Computed values

Crystal, Case, Functional, Remark, ⁷⁵As nuclear quadrupole coupling constant [MHz]
GaAs, "gallium vacancy, charge 0, spin 3/2, about C3v symmetry, nucleus: As with 4 Ga at 2.45 to 2.47 Å, 4.02 Å from the atom with the most spin, mean of 3 alike", PBEsol on HSE06 geometries, "not a gapped ground state in this method; rough, as it's sensitive to the k-mesh", 17.6